According to rev-vdW-DF2//r2SCAN+rVV10, bis(ethylbenzene)molybdenum adsorbed on amorphous Ta₂O₅ film surface with an areal OH density of 4.7/nm² (1.27 nm² surface unit cell) (remark: not checked against measurements; crowded by its periodic images; one patch of a glass that a learned potential made; the slab has a lower form) has an energy change on adsorption of the intact molecule (negative if bound) of -1.18 eV.